MgCdIn2Cl6 in P4mm by r²SCAN+rVV10 => electron band mass 0.39 m0